Simulation summary

Crystal; Space group; Theory; Result
monoclinic Ti2RhNa3S6; C2/m, no. 12; r2SCAN meta-GGA; "electron effective mass along b 1.7 m₀; electron effective mass along [001] 2.4 m₀; conduction-band effective mass along the bc-plane normal 22 m₀"
LaYCu2O4; P-3m1; r2SCAN meta-GGA; "in-plane electron effective mass m*ab 0.81 m₀; electron effective mass along [001] 1.5 m₀"
fergusonite samarium orthoniobate; -; r2SCAN meta-GGA; "electron effective mass me* at 12° from c 1.0 m₀; CB effective mass me* at 12° from the a* direction 1.9 m₀; electron effective mass along b 2.5 m₀"
ZnC4N4H2S6; Pbcn; r²SCAN+rVV10; "electron effective mass along [001] 1.4 m₀; electron effective mass along b 2.6 m₀; conduction-band effective mass along a 5.7 m₀"
orthorhombic Sn2Tl2CsCl7; Imm2, no. 44; r²SCAN+rVV10; "electron effective mass along [001] 1.0 m₀; electron effective mass along b 1.4 m₀; conduction-band effective mass along a 3.0 m₀"
tetragonal CdK2RbH5; I4/mcm, no. 140; r2SCAN meta-GGA; "in-plane electron effective mass m*ab 0.72 m₀; electron effective mass along [001] 0.54 m₀"
BaMnF4; I41/amd; r²SCAN+U; "in-plane electron effective mass m*ab 0.66 m₀; electron effective mass along [001] 0.67 m₀"
orthorhombic ZnCaBaO3; Cmcm, no. 63; r2SCAN meta-GGA; "conduction-band effective mass along a 0.38 m₀; electron effective mass along [001] 0.42 m₀; electron effective mass along b 0.52 m₀"
monoclinic ScCuS2; C2/m, no. 12; r2SCAN meta-GGA; "electron effective mass me* at 9° from c 0.75 m₀; electron effective mass along b 0.95 m₀; CB effective mass me* at 9° from the a* direction 3.0 m₀"
trigonal CrSrRbCl6; P-31c, no. 163; r²SCAN+U+rVV10; "in-plane electron effective mass m*ab 28 m₀; electron effective mass along [001] 30 m₀"
tetragonal Cr2GdLiO8; I-4m2, no. 119; r2SCAN meta-GGA; "in-plane electron effective mass m*ab 1.2 m₀; electron effective mass along [001] 1.2 m₀"
SrSiN2; P21/c; r2SCAN meta-GGA; "CB effective mass me* at 2° from the a* direction 0.34 m₀; electron effective mass me* at 2° from c 0.55 m₀; electron effective mass along b 0.59 m₀"